First-principles data

According to DFT (PBEsol), a native Y interstitial (Y_i) in yttrium monosilicide (space group #63) (remark: the same calculation in r2SCAN missed its lab check on diffusion in compounds) has a migration barrier (along a) of 0.83 eV, an activation energy of diffusion, formation plus migration (along a, stoichiometric crystal at 300 °C) of 7.00 eV, a migration barrier (along b) of 1.61 eV, an activation energy of diffusion, formation plus migration (along b, stoichiometric crystal at 300 °C) of 7.78 eV, a migration barrier (along c) of 1.26 eV and an activation energy of diffusion, formation plus migration (along c, stoichiometric crystal at 300 °C) of 7.43 eV. According to r2SCAN meta-GGA, diffusion of the interstitial Al along the Σ3 (112)[1-10] symmetric tilt grain boundary in rock-salt TiN (remark: not checked against measurements; a path might leave an antisite behind) has a migration barrier (along [11-1]) of 5.58 eV, a migration barrier in the easiest direction minus the bulk's of 0.48 eV and a migration barrier in the easiest direction minus the bulk's, plus the segregation energy of -6.86 eV.